UNi5 (space group F-43m) (+4.5% biaxial strain in the (111) plane) was studied in r2SCAN+SOC, where its volume per atom equals 13 A^3/atom.